Formula  Symmetry  Case  Method  Remark  Result
TaNb4Mn5  P4/mmm  -  PET-OMat-S (machine-learned potential)  without LO-TO splitting  highest-frequency Γ mode without LO–TO splitting 296 cm⁻¹
Cl$_6$MgV$_2$  C2/m  -  HSE12  not the ground state  magnetic moment per atom 0.67 μB per atom
ordered Mg$_{0.5}$Zn$_{0.5}$S  Pna2$_1$  -  HSE06 hybrid DFT  -  a 6.797 Å; b-axis lattice constant 7.875 Å; cell length c 6.376 Å
BaCo$_2$N$_2$  I4/mcm  -  HSE06 hybrid DFT  -  average DOS within approximately ±0.4 eV of the Fermi level 0.164 states/eV per atom
MoNi$_5$  F-43m  -  OFR2  -  average DOS within approximately ±0.4 eV of the Fermi level 1.004 states/eV per atom
Al$_2$PdSc$_4$Zn  R-3m  neutral $\mathrm{V_{Al}}$ center, 32-atom cell  HSEsol  -  average DOS within approximately ±0.4 eV of the Fermi level 0.466 states/eV per atom
MgPb$_4$S$_4$Se (010) surface  C2/m  8.2 Å film  HSE06 hybrid DFT  -  calculated energy band gap 2.19 eV
thortveitite-type Ge$_2$O$_7$Sc$_2$ (110) surface  -  10.3 Å film  HSE06 hybrid DFT  -  valence band maximum below the vacuum level 8.47 eV
PtSeTe  P-3m1  -  rVV10  -  average DOS within approximately ±0.4 eV of the Fermi level 0.381 states/eV per atom
AsLiSr  Pnma  -  r²SCAN+rVV10  -  formation energy from the elements -1.22 eV/atom
AuSiY  Pnma  neutral $\mathrm{Si_{Au}}$ center, 24-atom cell, from the pure elements  BEEF-vdW  doubtful: it includes the strain energy of another functional's geometry  energy of formation 0.76 eV
LaZrGe  I4/mmm  Bi substituting for Ge, 1 in 10  r2SCAN meta-GGA  -  energy of substitution 0.14 eV
FeIr2Rh  I-4m2  (100) surface, 7.5 Å film  optB88-vdW  -  average DOS within approximately ±0.2 eV of the Fermi level 1.248 states/eV per atom; spin polarisation near the Fermi level 0.58 %; maximum local spin moment 3.055 μ_B
Bi4V2O11  P-1  neutral O interstitial, 34-atom cell  HISS  -  calculated largest energy gap near the Fermi level 3.973 eV; calculated highest occupied to lowest unoccupied eigenvalue gap 3.973 eV
As$_4$Ga$_7$NP$_2$  P1  neutral $\mathrm{V_{Ga}}$ center (site 5 of 7), 28-atom cell  MVS  -  calculated largest energy gap near the Fermi level 0.850 eV; calculated highest occupied to lowest unoccupied eigenvalue gap 0.000 eV
L21 InNi$_2$Zr (110) surface  -  6.6 Å film  MS-PBEl  -  electron work function 3.83 eV